Calculated properties

Pb2Zn2S3Te (R3m, no. 160) (on the lattice of Cd2Zn2S3Te) was studied in HSE, where its calculated smallest direct gap equals 1.286 eV. Within PBEsol+D3(BJ), Cs2Al2As2S (C2/m, no. 12) is found to have a calculated smallest direct gap of 1.714 eV.